DFT results

Task: estimate the N12 result for V$_3$Al$_2$C$_2$N$_3$ (space group R3m, rhombohedral) (constrained to the V$_3$Cr$_2$C$_2$N$_3$ lattice).
Answer: electronic DOS in a window of about ±0.2 eV centered on the Fermi energy 0.428 states/eV per atom